First-principles data

Within r²SCAN, LiBeAs (space group P63mc) is found to have a formation energy of -0.6 eV per atom.

ZrNbCr4 (space group F-43m) was studied in MACE-MPA-0 (machine-learned potential), where its formation energy equals -0.1 eV per atom.

Hf₂B₃C (space group Imm2) was studied in r²SCAN, where its formation energy equals -0.7 eV per atom.

K₄CaSnSe₂Te₂ (space group Pm) was studied in PET-OMat-S+D3(BJ) (machine-learned potential), where its formation energy equals -1.0 eV per atom.